Q: What does r²SCAN+rVV10 give for the reaction HBpin → B(pin)* + H* (HBpin = pinacolborane) on clean ruthenium (0001) surface (in-plane cell area 1.01 nm²)?
A: The transition-state Bader charge of the reacting Ru atom is -0.07 e, the transition-state Bader charge of the reacting B atom is 1.48 e and the transition-state Bader charge of the reacting H atom is -0.17 e.